r²SCAN gives an O atom (bonded to 2 Ga and 1 Zn; 2.89 Å from the defect) at an O vacancy holding two H (charge 0; as two H on metals; the missing O was bonded to 1 In, 1 Ga and 1 Zn; nearest metals Ga at 2.0 Å, Zn at 2.2 Å, In at 2.2 Å, Ga at 3.0 Å and Zn at 3.7 Å) in amorphous InGaZnO4 of low density (4.75 g/cm³) (remark: such values missed their lab check; a learned potential made the glass) an electric quadrupole coupling constant C_Q of the O-17 nucleus of 4.81 MHz and an asymmetry parameter of the nuclear quadrupole interaction of 0.14.